Relaxed structures from a DFT study of atomic O adsorbed on Ir(111) precovered with 1.2 (Cp) per nm²

They can include metastable forms and reference structures, such as a clean host or a free molecule. Learned potentials proposed many of the starting structures, and made any amorphous part.

A slab (C10H10Ir150O), relaxed in rev-vdW-DF2 with the first 100 atoms held:
171
Lattice="13.643 0 0 -6.8215 11.8152 0 0 0 27.5" pbc="T T F"
Ir 1.364 0.788 6
Ir 4.093 0.788 6
Ir 6.821 0.788 6
Ir 9.55 0.788 6
Ir 12.279 0.788 6
Ir 0 3.151 6
Ir 2.729 3.151 6
Ir 5.457 3.151 6
Ir 8.186 3.151 6
Ir 10.914 3.151 6
Ir -1.364 5.514 6
Ir 1.364 5.514 6
Ir 4.093 5.514 6
Ir 6.822 5.514 6
Ir 9.55 5.514 6
Ir -2.729 7.877 6
Ir 0 7.877 6
Ir 2.729 7.877 6
Ir 5.457 7.877 6
Ir 8.186 7.877 6
Ir -4.093 10.24 6
Ir -1.364 10.24 6
Ir 1.364 10.24 6
Ir 4.093 10.24 6
Ir 6.822 10.24 6
Ir 0 0 8.228
Ir 2.729 0 8.228
Ir 5.457 0 8.228
Ir 8.186 0 8.228
Ir 10.914 0 8.228
Ir -1.364 2.363 8.228
Ir 1.364 2.363 8.228
Ir 4.093 2.363 8.228
Ir 6.822 2.363 8.228
Ir 9.55 2.363 8.228
Ir -2.729 4.726 8.228
Ir 0 4.726 8.228
Ir 2.729 4.726 8.228
Ir 5.457 4.726 8.228
Ir 8.186 4.726 8.228
Ir -4.093 7.089 8.228
Ir -1.364 7.089 8.228
Ir 1.364 7.089 8.228
Ir 4.093 7.089 8.228
Ir 6.821 7.089 8.228
Ir -5.457 9.452 8.228
Ir -2.729 9.452 8.228
Ir 0 9.452 8.228
Ir 2.729 9.452 8.228
Ir 5.457 9.452 8.228
Ir 0 1.575 10.456
Ir 2.729 1.575 10.456
Ir 5.457 1.575 10.456
Ir 8.186 1.575 10.456
Ir 10.914 1.575 10.456
Ir -1.364 3.938 10.456
Ir 1.364 3.938 10.456
Ir 4.093 3.938 10.456
Ir 6.822 3.938 10.456
Ir 9.55 3.938 10.456
Ir -2.729 6.301 10.456
Ir 0 6.301 10.456
Ir 2.729 6.301 10.456
Ir 5.457 6.301 10.456
Ir 8.186 6.301 10.456
Ir -4.093 8.665 10.456
Ir -1.364 8.665 10.456
Ir 1.364 8.665 10.456
Ir 4.093 8.665 10.456
Ir 6.821 8.665 10.456
Ir -5.457 11.027 10.456
Ir -2.729 11.027 10.456
Ir 0 11.027 10.456
Ir 2.729 11.027 10.456
Ir 5.457 11.027 10.456
Ir 1.364 0.788 12.684
Ir 4.093 0.788 12.684
Ir 6.821 0.788 12.684
Ir 9.55 0.788 12.684
Ir 12.279 0.788 12.684
Ir 0 3.151 12.684
Ir 2.729 3.151 12.684
Ir 5.457 3.151 12.684
Ir 8.186 3.151 12.684
Ir 10.914 3.151 12.684
Ir -1.364 5.514 12.684
Ir 1.364 5.514 12.684
Ir 4.093 5.514 12.684
Ir 6.822 5.514 12.684
Ir 9.55 5.514 12.684
Ir -2.729 7.877 12.684
Ir 0 7.877 12.684
Ir 2.729 7.877 12.684
Ir 5.457 7.877 12.684
Ir 8.186 7.877 12.684
Ir -4.093 10.24 12.684
Ir -1.364 10.24 12.684
Ir 1.364 10.24 12.684
Ir 4.093 10.24 12.684
Ir 6.822 10.24 12.684
Ir 0.005 0.002 14.896
Ir 5.462 0.001 14.916
Ir 10.91 0.006 14.9
Ir -1.366 2.381 14.903
Ir 1.366 2.362 14.894
Ir 4.114 2.355 14.917
Ir 6.815 2.354 14.908
Ir 9.547 2.378 14.912
Ir -2.728 4.723 14.913
Ir -0.014 4.715 14.912
Ir 2.729 4.723 14.896
Ir 5.464 4.734 14.908
Ir 8.2 4.71 14.921
Ir -4.083 7.084 14.906
Ir -1.371 7.085 14.906
Ir 1.358 7.088 14.898
Ir 4.098 7.087 14.887
Ir 6.826 7.087 14.892
Ir 2.736 9.445 14.903
Ir 5.461 9.448 14.886
Ir 8.181 9.441 14.909
Ir -2.722 9.457 14.905
Ir 0.002 9.47 14.917
Ir -4.081 11.81 14.906
Ir 1.349 11.809 14.91
Ir 10.91 1.536 17.051
Ir 0.023 1.565 17.072
Ir 2.694 1.593 17.057
Ir 8.202 1.58 17.053
Ir 1.38 3.927 17.076
Ir 4.092 3.968 17.076
Ir 6.798 3.965 17.069
Ir 0.031 6.319 17.061
Ir 2.695 6.278 17.081
Ir 8.191 6.302 17.058
Ir -1.359 8.635 17.064
Ir -4.116 8.667 17.071
Ir 1.397 8.652 17.07
Ir 6.85 8.686 17.149
Ir -5.475 11.018 17.075
Ir -2.751 11.013 17.143
Ir 2.758 11.002 17.065
Ir 5.461 11.072 17.078
Ir -2.728 6.332 17.151
Ir 5.449 6.271 17.151
Ir 4.065 8.683 17.152
Ir 5.444 1.595 17.265
Ir -1.333 3.933 17.264
Ir 9.525 3.931 17.27
Ir 0.013 11.005 17.27
O 5.455 7.88 18.425
C -2.725 5.737 19.198
C -2.248 11.3 19.194
C 4.764 0.966 19.272
C 6.167 1.272 19.314
C -1.968 3.465 19.311
C 10.185 3.457 19.314
C -1.536 4.834 19.274
C 9.737 4.822 19.277
C -0.867 10.732 19.276
C 0.094 11.799 19.316
H 3.988 1.623 19.668
H -1.389 2.648 19.745
H -0.579 5.179 19.668
H 8.782 5.159 19.684
H -0.679 9.735 19.676
H 6.58 2.18 19.755
H 9.622 2.635 19.756
H -2.73 6.627 19.838
H -3.024 10.852 19.825
H 1.09 11.709 19.752

A slab (C10H10Ir150O), relaxed in rev-vdW-DF2 with the first 100 atoms held:
171
Lattice="13.643 0 0 -6.8215 11.8152 0 0 0 27.5" pbc="T T F"
Ir 1.364 0.788 6
Ir 4.093 0.788 6
Ir 6.821 0.788 6
Ir 9.55 0.788 6
Ir 12.279 0.788 6
Ir 0 3.151 6
Ir 2.729 3.151 6
Ir 5.457 3.151 6
Ir 8.186 3.151 6
Ir 10.914 3.151 6
Ir -1.364 5.514 6
Ir 1.364 5.514 6
Ir 4.093 5.514 6
Ir 6.822 5.514 6
Ir 9.55 5.514 6
Ir -2.729 7.877 6
Ir 0 7.877 6
Ir 2.729 7.877 6
Ir 5.457 7.877 6
Ir 8.186 7.877 6
Ir -4.093 10.24 6
Ir -1.364 10.24 6
Ir 1.364 10.24 6
Ir 4.093 10.24 6
Ir 6.822 10.24 6
Ir 0 0 8.228
Ir 2.729 0 8.228
Ir 5.457 0 8.228
Ir 8.186 0 8.228
Ir 10.914 0 8.228
Ir -1.364 2.363 8.228
Ir 1.364 2.363 8.228
Ir 4.093 2.363 8.228
Ir 6.822 2.363 8.228
Ir 9.55 2.363 8.228
Ir -2.729 4.726 8.228
Ir 0 4.726 8.228
Ir 2.729 4.726 8.228
Ir 5.457 4.726 8.228
Ir 8.186 4.726 8.228
Ir -4.093 7.089 8.228
Ir -1.364 7.089 8.228
Ir 1.364 7.089 8.228
Ir 4.093 7.089 8.228
Ir 6.821 7.089 8.228
Ir -5.457 9.452 8.228
Ir -2.729 9.452 8.228
Ir 0 9.452 8.228
Ir 2.729 9.452 8.228
Ir 5.457 9.452 8.228
Ir 0 1.575 10.456
Ir 2.729 1.575 10.456
Ir 5.457 1.575 10.456
Ir 8.186 1.575 10.456
Ir 10.914 1.575 10.456
Ir -1.364 3.938 10.456
Ir 1.364 3.938 10.456
Ir 4.093 3.938 10.456
Ir 6.822 3.938 10.456
Ir 9.55 3.938 10.456
Ir -2.729 6.301 10.456
Ir 0 6.301 10.456
Ir 2.729 6.301 10.456
Ir 5.457 6.301 10.456
Ir 8.186 6.301 10.456
Ir -4.093 8.665 10.456
Ir -1.364 8.665 10.456
Ir 1.364 8.665 10.456
Ir 4.093 8.665 10.456
Ir 6.821 8.665 10.456
Ir -5.457 11.027 10.456
Ir -2.729 11.027 10.456
Ir 0 11.027 10.456
Ir 2.729 11.027 10.456
Ir 5.457 11.027 10.456
Ir 1.364 0.788 12.684
Ir 4.093 0.788 12.684
Ir 6.821 0.788 12.684
Ir 9.55 0.788 12.684
Ir 12.279 0.788 12.684
Ir 0 3.151 12.684
Ir 2.729 3.151 12.684
Ir 5.457 3.151 12.684
Ir 8.186 3.151 12.684
Ir 10.914 3.151 12.684
Ir -1.364 5.514 12.684
Ir 1.364 5.514 12.684
Ir 4.093 5.514 12.684
Ir 6.822 5.514 12.684
Ir 9.55 5.514 12.684
Ir -2.729 7.877 12.684
Ir 0 7.877 12.684
Ir 2.729 7.877 12.684
Ir 5.457 7.877 12.684
Ir 8.186 7.877 12.684
Ir -4.093 10.24 12.684
Ir -1.364 10.24 12.684
Ir 1.364 10.24 12.684
Ir 4.093 10.24 12.684
Ir 6.822 10.24 12.684
Ir -0.002 0.008 14.892
Ir 2.729 0.005 14.887
Ir 5.462 0.005 14.89
Ir 8.193 0.012 14.907
Ir 10.918 0.02 14.916
Ir 1.379 2.368 14.925
Ir 4.098 2.379 14.911
Ir 6.815 2.356 14.922
Ir 9.551 2.365 14.916
Ir 12.269 2.36 14.913
Ir 0.009 4.719 14.913
Ir 2.734 4.727 14.919
Ir 5.447 4.716 14.915
Ir 8.2 4.715 14.92
Ir 10.904 4.713 14.907
Ir -4.088 7.084 14.887
Ir -1.361 7.084 14.898
Ir 1.382 7.082 14.909
Ir 4.082 7.075 14.905
Ir 6.817 7.082 14.898
Ir -5.455 9.451 14.89
Ir -2.724 9.47 14.911
Ir 0.002 9.452 14.895
Ir 2.73 9.451 14.894
Ir 5.456 9.452 14.892
Ir 0.018 1.548 17.069
Ir 2.698 1.538 17.117
Ir 5.475 1.573 17.144
Ir 8.16 1.558 17.134
Ir 1.345 3.917 17.145
Ir 6.807 3.946 17.056
Ir -1.349 3.965 17.052
Ir -2.73 6.326 17.074
Ir -0.032 6.329 17.062
Ir 5.495 6.334 17.052
Ir 8.188 6.334 17.075
Ir -4.09 8.672 17.074
Ir -1.374 8.673 17.075
Ir 1.36 8.681 17.075
Ir 4.103 8.684 17.071
Ir 6.826 8.662 17.084
Ir -5.495 10.996 17.074
Ir -2.725 10.985 17.147
Ir 0.028 10.993 17.08
Ir 2.733 10.988 17.059
Ir 5.472 11.013 17.078
Ir 10.933 1.55 17.268
Ir 4.112 3.967 17.267
Ir 9.548 3.974 17.268
Ir 2.711 6.341 17.261
O 4.091 0.767 18.438
C 8.654 1.856 19.188
C 1.87 4.215 19.196
C 10.027 1.274 19.271
C 11.002 2.329 19.316
C 8.861 3.336 19.268
C 10.268 3.626 19.314
C 3.27 3.691 19.281
C 4.19 4.79 19.318
C 2.013 5.7 19.27
C 3.404 6.055 19.315
H 10.201 0.271 19.664
H 3.492 2.699 19.676
H 8.096 4.001 19.672
H 5.191 4.74 19.747
H 1.212 6.337 19.652
H 7.874 1.414 19.82
H 11.992 2.229 19.76
H 1.113 3.746 19.837
H 10.693 4.528 19.757
H 3.793 6.975 19.751

A slab (C10H10Ir150O), relaxed in rev-vdW-DF2 with the first 100 atoms held:
171
Lattice="13.643 0 0 -6.8215 11.8152 0 0 0 27.5" pbc="T T F"
Ir 1.364 0.788 6
Ir 4.093 0.788 6
Ir 6.821 0.788 6
Ir 9.55 0.788 6
Ir 12.279 0.788 6
Ir 0 3.151 6
Ir 2.729 3.151 6
Ir 5.457 3.151 6
Ir 8.186 3.151 6
Ir 10.914 3.151 6
Ir -1.364 5.514 6
Ir 1.364 5.514 6
Ir 4.093 5.514 6
Ir 6.822 5.514 6
Ir 9.55 5.514 6
Ir -2.729 7.877 6
Ir 0 7.877 6
Ir 2.729 7.877 6
Ir 5.457 7.877 6
Ir 8.186 7.877 6
Ir -4.093 10.24 6
Ir -1.364 10.24 6
Ir 1.364 10.24 6
Ir 4.093 10.24 6
Ir 6.822 10.24 6
Ir 0 0 8.228
Ir 2.729 0 8.228
Ir 5.457 0 8.228
Ir 8.186 0 8.228
Ir 10.914 0 8.228
Ir -1.364 2.363 8.228
Ir 1.364 2.363 8.228
Ir 4.093 2.363 8.228
Ir 6.822 2.363 8.228
Ir 9.55 2.363 8.228
Ir -2.729 4.726 8.228
Ir 0 4.726 8.228
Ir 2.729 4.726 8.228
Ir 5.457 4.726 8.228
Ir 8.186 4.726 8.228
Ir -4.093 7.089 8.228
Ir -1.364 7.089 8.228
Ir 1.364 7.089 8.228
Ir 4.093 7.089 8.228
Ir 6.821 7.089 8.228
Ir -5.457 9.452 8.228
Ir -2.729 9.452 8.228
Ir 0 9.452 8.228
Ir 2.729 9.452 8.228
Ir 5.457 9.452 8.228
Ir 0 1.575 10.456
Ir 2.729 1.575 10.456
Ir 5.457 1.575 10.456
Ir 8.186 1.575 10.456
Ir 10.914 1.575 10.456
Ir -1.364 3.938 10.456
Ir 1.364 3.938 10.456
Ir 4.093 3.938 10.456
Ir 6.822 3.938 10.456
Ir 9.55 3.938 10.456
Ir -2.729 6.301 10.456
Ir 0 6.301 10.456
Ir 2.729 6.301 10.456
Ir 5.457 6.301 10.456
Ir 8.186 6.301 10.456
Ir -4.093 8.665 10.456
Ir -1.364 8.665 10.456
Ir 1.364 8.665 10.456
Ir 4.093 8.665 10.456
Ir 6.821 8.665 10.456
Ir -5.457 11.027 10.456
Ir -2.729 11.027 10.456
Ir 0 11.027 10.456
Ir 2.729 11.027 10.456
Ir 5.457 11.027 10.456
Ir 1.364 0.788 12.684
Ir 4.093 0.788 12.684
Ir 6.821 0.788 12.684
Ir 9.55 0.788 12.684
Ir 12.279 0.788 12.684
Ir 0 3.151 12.684
Ir 2.729 3.151 12.684
Ir 5.457 3.151 12.684
Ir 8.186 3.151 12.684
Ir 10.914 3.151 12.684
Ir -1.364 5.514 12.684
Ir 1.364 5.514 12.684
Ir 4.093 5.514 12.684
Ir 6.822 5.514 12.684
Ir 9.55 5.514 12.684
Ir -2.729 7.877 12.684
Ir 0 7.877 12.684
Ir 2.729 7.877 12.684
Ir 5.457 7.877 12.684
Ir 8.186 7.877 12.684
Ir -4.093 10.24 12.684
Ir -1.364 10.24 12.684
Ir 1.364 10.24 12.684
Ir 4.093 10.24 12.684
Ir 6.822 10.24 12.684
Ir 2.733 0.001 14.885
Ir 5.463 0 14.891
Ir 8.193 0.005 14.906
Ir 10.917 0.017 14.915
Ir 13.639 0.003 14.889
Ir 1.374 2.363 14.912
Ir 4.095 2.364 14.891
Ir 6.822 2.352 14.921
Ir 9.552 2.365 14.916
Ir 12.266 2.359 14.911
Ir -0.002 4.737 14.915
Ir 2.726 4.742 14.906
Ir 5.46 4.723 14.895
Ir 8.206 4.715 14.918
Ir 10.911 4.716 14.905
Ir -4.087 7.085 14.893
Ir -1.35 7.076 14.92
Ir 1.364 7.086 14.915
Ir 4.079 7.077 14.911
Ir 6.822 7.086 14.894
Ir -5.454 9.449 14.891
Ir 0.008 9.445 14.908
Ir 2.722 9.447 14.906
Ir -2.72 9.465 14.913
Ir 5.451 9.452 14.894
Ir 1.368 3.89 17.048
Ir 0.029 1.554 17.067
Ir 5.47 1.587 17.148
Ir 8.156 1.559 17.135
Ir -1.356 3.948 17.051
Ir 4.113 3.972 17.072
Ir 6.786 3.951 17.057
Ir -2.749 6.316 17.072
Ir 5.478 6.302 17.076
Ir 8.181 6.33 17.08
Ir -4.098 8.675 17.076
Ir -1.402 8.693 17.059
Ir 1.366 8.69 17.149
Ir 4.134 8.677 17.058
Ir 6.828 8.662 17.084
Ir -5.494 11 17.076
Ir -2.733 10.997 17.148
Ir 0.025 11.012 17.076
Ir 2.738 11 17.06
Ir 5.475 11.015 17.077
Ir 2.69 1.588 17.154
Ir 10.932 1.552 17.271
Ir 9.544 3.972 17.265
Ir -0.024 6.302 17.269
Ir 2.759 6.302 17.27
O 4.078 0.788 18.429
C 8.656 1.854 19.189
C 1.365 8.105 19.198
C 10.034 1.281 19.273
C 11.001 2.344 19.317
C 8.853 3.335 19.266
C 10.258 3.635 19.315
C 0.635 5.824 19.315
C 2.124 5.834 19.317
C 0.184 7.189 19.275
C 2.555 7.204 19.278
H 10.217 0.282 19.671
H 8.08 3.994 19.663
H -0.772 7.526 19.678
H 3.512 7.55 19.672
H 7.879 1.411 19.822
H 11.994 2.248 19.759
H 10.672 4.54 19.762
H 0.071 5.001 19.755
H 2.703 5.019 19.752
H 1.357 8.998 19.835

A slab (C10H10Ir150O), relaxed in rev-vdW-DF2 with the first 100 atoms held:
171
Lattice="13.643 0 0 -6.8215 11.8152 0 0 0 27.5" pbc="T T F"
Ir 1.364 0.788 6
Ir 4.093 0.788 6
Ir 6.821 0.788 6
Ir 9.55 0.788 6
Ir 12.279 0.788 6
Ir 0 3.151 6
Ir 2.729 3.151 6
Ir 5.457 3.151 6
Ir 8.186 3.151 6
Ir 10.914 3.151 6
Ir -1.364 5.514 6
Ir 1.364 5.514 6
Ir 4.093 5.514 6
Ir 6.822 5.514 6
Ir 9.55 5.514 6
Ir -2.729 7.877 6
Ir 0 7.877 6
Ir 2.729 7.877 6
Ir 5.457 7.877 6
Ir 8.186 7.877 6
Ir -4.093 10.24 6
Ir -1.364 10.24 6
Ir 1.364 10.24 6
Ir 4.093 10.24 6
Ir 6.822 10.24 6
Ir 0 0 8.228
Ir 2.729 0 8.228
Ir 5.457 0 8.228
Ir 8.186 0 8.228
Ir 10.914 0 8.228
Ir -1.364 2.363 8.228
Ir 1.364 2.363 8.228
Ir 4.093 2.363 8.228
Ir 6.822 2.363 8.228
Ir 9.55 2.363 8.228
Ir -2.729 4.726 8.228
Ir 0 4.726 8.228
Ir 2.729 4.726 8.228
Ir 5.457 4.726 8.228
Ir 8.186 4.726 8.228
Ir -4.093 7.089 8.228
Ir -1.364 7.089 8.228
Ir 1.364 7.089 8.228
Ir 4.093 7.089 8.228
Ir 6.821 7.089 8.228
Ir -5.457 9.452 8.228
Ir -2.729 9.452 8.228
Ir 0 9.452 8.228
Ir 2.729 9.452 8.228
Ir 5.457 9.452 8.228
Ir 0 1.575 10.456
Ir 2.729 1.575 10.456
Ir 5.457 1.575 10.456
Ir 8.186 1.575 10.456
Ir 10.914 1.575 10.456
Ir -1.364 3.938 10.456
Ir 1.364 3.938 10.456
Ir 4.093 3.938 10.456
Ir 6.822 3.938 10.456
Ir 9.55 3.938 10.456
Ir -2.729 6.301 10.456
Ir 0 6.301 10.456
Ir 2.729 6.301 10.456
Ir 5.457 6.301 10.456
Ir 8.186 6.301 10.456
Ir -4.093 8.665 10.456
Ir -1.364 8.665 10.456
Ir 1.364 8.665 10.456
Ir 4.093 8.665 10.456
Ir 6.821 8.665 10.456
Ir -5.457 11.027 10.456
Ir -2.729 11.027 10.456
Ir 0 11.027 10.456
Ir 2.729 11.027 10.456
Ir 5.457 11.027 10.456
Ir 1.364 0.788 12.684
Ir 4.093 0.788 12.684
Ir 6.821 0.788 12.684
Ir 9.55 0.788 12.684
Ir 12.279 0.788 12.684
Ir 0 3.151 12.684
Ir 2.729 3.151 12.684
Ir 5.457 3.151 12.684
Ir 8.186 3.151 12.684
Ir 10.914 3.151 12.684
Ir -1.364 5.514 12.684
Ir 1.364 5.514 12.684
Ir 4.093 5.514 12.684
Ir 6.822 5.514 12.684
Ir 9.55 5.514 12.684
Ir -2.729 7.877 12.684
Ir 0 7.877 12.684
Ir 2.729 7.877 12.684
Ir 5.457 7.877 12.684
Ir 8.186 7.877 12.684
Ir -4.093 10.24 12.684
Ir -1.364 10.24 12.684
Ir 1.364 10.24 12.684
Ir 4.093 10.24 12.684
Ir 6.822 10.24 12.684
Ir 2.723 0.004 14.906
Ir -1.355 2.355 14.889
Ir 1.37 2.377 14.907
Ir 4.094 2.383 14.907
Ir 6.818 2.363 14.891
Ir 9.555 2.36 14.895
Ir -2.724 4.725 14.893
Ir 0.02 4.716 14.919
Ir 2.729 4.727 14.917
Ir 5.441 4.72 14.916
Ir 8.182 4.727 14.893
Ir -4.095 7.091 14.887
Ir -1.355 7.084 14.898
Ir 1.381 7.096 14.924
Ir 4.093 7.087 14.925
Ir 6.818 7.107 14.917
Ir 0.008 9.447 14.889
Ir 2.741 9.443 14.903
Ir 8.165 9.443 14.905
Ir -2.729 9.452 14.892
Ir 5.462 9.454 14.921
Ir -1.349 11.808 14.909
Ir 1.37 11.812 14.888
Ir 4.101 11.798 14.942
Ir 6.809 11.804 14.911
Ir 5.5 6.278 17.046
Ir 2.728 1.539 17.052
Ir -0.017 1.592 17.07
Ir 5.483 1.553 17.067
Ir 8.186 1.628 17.076
Ir 10.906 1.595 17.074
Ir -1.39 3.932 17.076
Ir 6.842 3.93 17.076
Ir 9.554 3.944 17.088
Ir -2.732 6.296 17.079
Ir -0.033 6.328 17.057
Ir 2.716 6.318 17.135
Ir 8.215 6.288 17.072
Ir -1.41 8.641 17.08
Ir 1.349 8.648 17.144
Ir -4.072 8.655 17.069
Ir 4.105 8.655 17.14
Ir -5.418 11.04 17.055
Ir -2.716 11.026 17.069
Ir 2.702 11.061 17.098
Ir -0.033 11.048 17.158
Ir 1.329 3.923 17.267
Ir 4.123 3.927 17.272
Ir 6.855 8.643 17.277
Ir 5.442 11.062 17.268
O 1.347 10.237 18.445
C 2.713 5.739 19.191
C 4.597 8.952 19.194
C 1.982 3.459 19.314
C 3.471 3.465 19.314
C 1.533 4.823 19.271
C 3.903 4.836 19.274
C 5.977 8.379 19.281
C 6.943 9.443 19.317
C 4.795 10.433 19.279
C 6.199 10.732 19.316
H 0.575 5.16 19.67
H 4.857 5.173 19.681
H 6.168 7.385 19.69
H 4.024 11.09 19.684
H 1.413 2.64 19.755
H 4.048 2.653 19.757
H 2.699 6.626 19.834
H 3.818 8.518 19.832
H 7.938 9.354 19.754
H 6.621 11.638 19.75
